{"compound": "FeSnAs", "space_group": "P21, monoclinic", "method": "r2SCAN+rVV10", "remark": "the magnetic order is undecided", "magnetization M [μB/atom]": 0.00}
{"compound": "Ti2PN", "space_group": "P63/mmc, hexagonal", "method": "r2SCAN+rVV10", "magnetization M [μB/atom]": 0.00}
{"compound": "AgAuF5", "space_group": "C2, monoclinic", "method": "r2SCAN+rVV10", "elastic shear modulus [GPa]": 14, "modulus of elasticity [GPa]": 37}
{"compound": "Ti2Mn3Al(0001)", "space_group": "P63/mmc, hexagonal", "method": "r²SCAN", "surface energy per unit area [J/m^2]": 2.32}